Simulation summary

Compound; System; Theory; Remark; ¹⁷O NMR quadrupolar coupling parameter C_Q [MHz]
amorphous InGaZnO4 (cooled at 3 K/ps); "O atom (bonded to 2 In and 1 Ga; 2.73 Å from the defect) at an O vacancy holding one H (charge +1; as H on metal; the missing O was bonded to 1 In and 2 Ga; nearest metals Ga at 1.5 Å, Ga at 2.0 Å, In at 2.5 Å, In at 3.2 Å and Ga at 3.6 Å)"; LAK on r2SCAN geometries; "such values missed their lab check; a learned potential made the glass; includes a lasting rearrangement of the glass"; 4.90